1. CoAgAs4 (R-3m): MACE-MPA-0 (machine-learned potential) second-order elastic constant C11 117.7 GPa, second-order elastic constant C12 82.76 GPa, second-order elastic constant C13 76.38 GPa, second-order elastic constant C33 119.8 GPa, second-order elastic constant C44 2.28 GPa
2. InCu3O2 (R-3m): MACE-MPA-0 (machine-learned potential) (remark: doubtful: it relaxed to a cell whose proportions differ from the given one's by over 8%) second-order elastic constant C11 59.43 GPa, second-order elastic constant C12 50.16 GPa, second-order elastic constant C13 29.74 GPa, second-order elastic constant C33 43.28 GPa, second-order elastic constant C44 -4.96 GPa
3. KInS2 (I-42d): PET-OMAD-S (machine-learned potential) (remark: doubtful: the cell is unstable against strain in DFT) second-order elastic constant C11 61.64 GPa, second-order elastic constant C12 25.18 GPa, second-order elastic constant C13 19.45 GPa, second-order elastic constant C33 19.33 GPa, second-order elastic constant C44 9.11 GPa